## tetragonal ordered Ta$_{0.5}$Nb$_{0.5}$Ru$_{3}$ [P4/mmm, tetragonal], neutral V$_{Ru}$ center (next to 4 Nb and 8 Ru), 32-atom cell, from the pure elements
SevenNet-0 (machine-learned potential) results
defect formation energy: 2.03 eV

## orthorhombic PdSe$_{2}$ [Pbca, orthorhombic], neutral V$_{Se}$ center, 24-atom cell, Se-rich
r2SCAN meta-GGA results
remark: doubtful: it includes the strain energy of another functional's geometry
defect formation energy: 1.35 eV

## ordered GaSe$_{0.5}$S$_{0.5}$, neutral V$_{Se}$ center in a sheet, 48-atom cell, from the pure elements
DFT-LDA results
remark: doubtful: it includes the strain energy of another functional's geometry
defect formation energy: 2.35 eV

## monoclinic Al$_{2}$Mg$_{3}$N$_{4}$ [C2/c, monoclinic], neutral Al$_{i}$ center, 36-atom cell, from the pure elements
GGA-PBE results
defect formation energy: 5.83 eV

## TaSiAs [P4/nmm], neutral As-on-Si antisite, 24-atom cell, from the pure elements
GGA-PBE results
remark: doubtful: it includes the strain energy of another functional's geometry
defect formation energy: 1.03 eV

## GaCsS$_{2}$-mC16, neutral V$_{Cs}$ center, 32-atom cell, from the pure elements
MACE-MPA-0 (machine-learned potential) results
defect formation energy: 2.59 eV

## HfSiO4 [I41/amd], neutral O vacancy, 36-atom cell, from the pure elements
GGA-PBE results
defect formation energy: 5.62 eV

## In4AlGaAs6 [Cm], neutral In vacancy (V_In) (site 2 of 2), 36 atoms per supercell, pure elements as reference
SevenNet-l3i5 (machine-learned potential) results
defect formation energy: 1.79 eV

## rhombohedral TaHfC$_{2}$ [R$\bar{3}$m, rhombohedral], neutral H$_{i}$ center, 28-atom cell, from the pure elements
r2SCAN meta-GGA results
defect formation energy: 1.66 eV

## La$_{2}$C$_{2}$IBr, neutral Br$_{I}$ center in a sheet, 24-atom cell, from the pure elements
SevenNet-0 (machine-learned potential) results
defect formation energy: -0.64 eV

## rhombohedral ordered Sn$_{0.375}$Si$_{0.625}$ [R3m, rhombohedral], neutral V$_{Si}$ center (site 3 of 5), 32-atom cell, Si-rich
PET-OMat-S (machine-learned potential) results
defect formation energy: 1.83 eV

## cubic ordered Sn$_{0.875}$Si$_{0.125}$ [P$\bar{4}$3m, cubic], neutral V$_{Si}$ center, 32-atom cell, Sn-rich
SevenNet-0+D3(BJ) (machine-learned potential) results
defect formation energy: 0.48 eV

## monoclinic ordered Mg$_{0.2}$Zn$_{0.8}$O [Cm, monoclinic], neutral V$_{Zn}$ center (site 3 of 4), 30-atom cell, from the pure elements
GGA-PBE results
defect formation energy: 5.43 eV

## orthorhombic Sb$_{2}$SSeI$_{2}$ [Pmn2$_{1}$, orthorhombic], neutral H$_{i}$ center, 24-atom cell, from the pure elements
MACE-MPA-0+D3(BJ) (machine-learned potential) results
defect formation energy: 0.27 eV

## tetragonal In$_{4}$Sb$_{2}$AsP [P$\bar{4}$2m, tetragonal], neutral P$_{Sb}$ center, 32-atom cell, from the pure elements
GGA-PBE results
defect formation energy: -0.20 eV

## orthorhombic NiCo$_{3}$Si$_{8}$ [Cmmm, orthorhombic], neutral O$_{i}$ center, 24-atom cell, from the pure elements
r2SCAN meta-GGA results
defect formation energy: -0.67 eV